First-principles data

| Crystal | Space group | Case | Method | Remark | Result |
|---|---|---|---|---|---|
| rutile TiO2 | P42/mnm | Mo on Ti's site, charge +1, spin 1/2, about Cs symmetry, nucleus: Ti with 6 O at 1.93 to 2.01 Å, 3.61 Å from the atom with the most spin, mean of 2 alike | PBEsol on HSE06 geometries | hardly checked against measurements for such a metal; its structure isn't quite that of the measured centre | isotropic hyperfine parameter a for ⁴⁷Ti -4.00 MHz; axial component of the ⁴⁷Ti hyperfine tensor, (A∥ − a_iso)/2 -0.55 MHz |
| diamond cubic silicon | Fd-3m | point defect Ti_i, charge 0, spin 1, about C3v symmetry, nucleus: Ti with 10 Si at 2.43 to 2.78 Å, part of the defect and with the most spin | HSE06 | transition-metal guests' couplings missed their lab check; the ground state is unsure; much of the isotropic part may be the PAW potential's error; the orbital term is left out, and may be large | isotropic hyperfine parameter a for ⁴⁷Ti 17.1 MHz |
| hafnon (hafnium silicate) | - | point defect Ti_Hf, charge -2, spin 1, about Cs symmetry, nucleus: Ti with 8 O at 2.12 to 2.71 Å, part of the defect and with the most spin | r²SCAN on HSE06 geometries | transition-metal guests' couplings missed their lab check; much of the isotropic part may be the PAW potential's error; the orbital term is left out, and may be large; in a test radical the isotropic part was over 25% off the all-electron value | isotropic hyperfine parameter a for ⁴⁷Ti 23.1 MHz |
| HfZrO4 (HZO) | Pc | Sc_Hf–Ti_Hf complex, polar orthorhombic phase, Hf and Zr in alternate (001) planes, charge 0, spin 1/2, about C1 symmetry, nucleus: Ti with 7 O at 1.86 to 2.34 Å, part of the defect, 2.16 Å from the atom with the most spin | HSE06 | transition-metal guests' couplings missed their lab check; a lower, rearranged state exists; much of the isotropic part may be the PAW potential's error; the orbital term is left out, and may be large | isotropic hyperfine parameter a for ⁴⁷Ti 2.75 MHz |
| 4H-SiC | P63mc | N on C's site next to Ti on Si's site, 4H polytype, charge 0, spin 1/2, on the hexagonal site of C and the quasi-cubic site of Si, about Cs symmetry, nucleus: Ti with 3 C at 2.01 to 2.13 Å and 1 N at 2.11 Å, part of the defect and with the most spin | r²SCAN on HSE06 geometries | transition-metal guests' couplings missed their lab check; much of the isotropic part may be the PAW potential's error; the orbital term is left out, and may be large; in a test radical the isotropic part was over 25% off the all-electron value | isotropic hyperfine parameter a for ⁴⁷Ti 17.5 MHz |
| w-aluminum nitride | - | Ti_Al–Y_Al complex, charge -1, spin 1, about Cs symmetry, nucleus: Ti with 5 N at 2.04 to 2.69 Å, part of the defect and with the most spin | DD-PBE0 on HSE06 geometries | transition-metal guests' couplings missed their lab check; much of the isotropic part may be the PAW potential's error; the orbital term is left out, and may be large | isotropic hyperfine parameter a for ⁴⁷Ti 29.4 MHz |
| bixbyite indium oxide | Ia-3 | Ti_In–O_i complex, charge +2, spin 1/2, on the In site with 6 O at a mean 2.19 Å, about C1 symmetry, nucleus: Ti with 7 O at 1.91 to 2.13 Å, part of the defect, 2.13 Å from the atom with the most spin | DD-PBE0 on HSE06 geometries | transition-metal guests' couplings missed their lab check | isotropic hyperfine parameter a for ⁴⁷Ti 1.12 MHz; axial component of the ⁴⁷Ti hyperfine tensor, (A∥ − a_iso)/2 0.26 MHz |
| beta-silicon nitride | P63/m | B_Si–Ti_Si complex, charge 0, spin 1/2, about Cs symmetry, nucleus: Ti with 4 N at 1.86 to 1.96 Å, part of the defect, 1.96 Å from the atom with the most spin | DD-PBE0 on HSE06 geometries | transition-metal guests' couplings missed their lab check | isotropic hyperfine parameter a for ⁴⁷Ti 6.12 MHz; axial component of the ⁴⁷Ti hyperfine tensor, (A∥ − a_iso)/2 -1.14 MHz |
| baddeleyite (zirconia) | - | F_O–Ti_Zr complex, charge 0, spin 1/2, on the O site with 3 Zr at a mean 2.09 Å, about C1 symmetry, nucleus: Ti with 6 O at 2.03 to 2.27 Å and 1 F at 2.14 Å, part of the defect and with the most spin | r²SCAN on HSE06 geometries | transition-metal guests' couplings missed their lab check; much of the isotropic part may be the PAW potential's error; the orbital term is left out, and may be large; in a test radical the isotropic part was over 25% off the all-electron value | isotropic hyperfine parameter a for ⁴⁷Ti 25.2 MHz |
| tetragonal strontium titanate | - | point defect Hg_Ti, charge -1, spin 1/2, about C1 symmetry, nucleus: Ti with 6 O at 1.87 to 2.08 Å, 3.93 Å from the atom with the most spin | DD-PBE0 on HSE06 geometries | this charge is never the stable one; some of the distortion may be the host's own | isotropic hyperfine parameter a for ⁴⁷Ti -6.94 MHz; axial component of the ⁴⁷Ti hyperfine tensor, (A∥ − a_iso)/2 -1.60 MHz; ⁴⁷Ti quadrupolar coupling constant -20.1 MHz; spin density integrated over the atom's Voronoi cell 0.013 electrons |
| monoclinic hafnium oxide | - | Lu_Hf–Ti_Hf complex, charge +2, spin 3/2, about C1 symmetry, nucleus: Ti with 7 O at 1.83 to 2.21 Å, part of the defect, 2.12 Å from the atom with the most spin | HSE06 | transition-metal guests' couplings missed their lab check; much of the isotropic part may be the PAW potential's error; the orbital term is left out, and may be large | isotropic hyperfine parameter a for ⁴⁷Ti 1.99 MHz |
| β-gallium oxide | C2/m | Al_Ga–Ti_Ga complex, charge 0, spin 1/2, on the Ga site with 6 O at a mean 2.00 Å and the Ga site with 6 O at a mean 2.00 Å, about C1 symmetry, nucleus: Ti with 6 O at 1.96 to 2.15 Å, part of the defect and with the most spin | HSE06 | transition-metal guests' couplings missed their lab check; much of the isotropic part may be the PAW potential's error; the orbital term is left out, and may be large | isotropic hyperfine parameter a for ⁴⁷Ti 38.8 MHz |